* Cs2PtSb2 [Cmcm], temperature: 200: Boltzmann equation in PET-MAD, on a structure that the potential relaxed and DFT didn't mean lattice thermal conductivity at 200 K by the Boltzmann equation in a learned potential 0.39 W/(m K), lattice thermal conductivity in its best direction at 200 K by the Boltzmann equation in a learned potential 0.46 W/(m K), lattice thermal conductivity in its worst direction at 200 K by the Boltzmann equation in a learned potential 0.27 W/(m K), ratio of the best direction's lattice thermal conductivity to the worst's at 200 K by the Boltzmann equation in a learned potential 1.72, mean lattice thermal conductivity with one isotope of each element at 200 K by the Boltzmann equation in a learned potential 0.39 W/(m K), mean width of the phonons, as a share of their frequency, at 200 K by the Boltzmann equation in a learned potential 5.2 %
* BiScS3 [Pnma], temperature: 200: Boltzmann equation in PET-MAD, on a structure that the potential relaxed and DFT didn't mean lattice thermal conductivity at 200 K by the Boltzmann equation in a learned potential 1.15 W/(m K), lattice thermal conductivity in its best direction at 200 K by the Boltzmann equation in a learned potential 1.16 W/(m K), lattice thermal conductivity in its worst direction at 200 K by the Boltzmann equation in a learned potential 1.14 W/(m K), ratio of the best direction's lattice thermal conductivity to the worst's at 200 K by the Boltzmann equation in a learned potential 1.02, mean lattice thermal conductivity with one isotope of each element at 200 K by the Boltzmann equation in a learned potential 1.15 W/(m K), mean width of the phonons, as a share of their frequency, at 200 K by the Boltzmann equation in a learned potential 5.6 %
* CsRbYF5 [C2221], temperature: 200: Boltzmann equation in PET-MAD, on a structure that the potential relaxed and DFT didn't mean lattice thermal conductivity at 200 K by the Boltzmann equation in a learned potential 0.73 W/(m K), lattice thermal conductivity in its best direction at 200 K by the Boltzmann equation in a learned potential 1.02 W/(m K), lattice thermal conductivity in its worst direction at 200 K by the Boltzmann equation in a learned potential 0.55 W/(m K), ratio of the best direction's lattice thermal conductivity to the worst's at 200 K by the Boltzmann equation in a learned potential 1.87, mean lattice thermal conductivity with one isotope of each element at 200 K by the Boltzmann equation in a learned potential 0.73 W/(m K), mean width of the phonons, as a share of their frequency, at 200 K by the Boltzmann equation in a learned potential 5.9 %
* Rb4AgGaS4 [I222], temperature: 200: Boltzmann equation in PET-MAD, on a structure that the potential relaxed and DFT didn't mean lattice thermal conductivity at 200 K by the Boltzmann equation in a learned potential 0.69 W/(m K), lattice thermal conductivity in its best direction at 200 K by the Boltzmann equation in a learned potential 0.75 W/(m K), lattice thermal conductivity in its worst direction at 200 K by the Boltzmann equation in a learned potential 0.60 W/(m K), ratio of the best direction's lattice thermal conductivity to the worst's at 200 K by the Boltzmann equation in a learned potential 1.25, mean lattice thermal conductivity with one isotope of each element at 200 K by the Boltzmann equation in a learned potential 0.69 W/(m K), mean width of the phonons, as a share of their frequency, at 200 K by the Boltzmann equation in a learned potential 4.5 %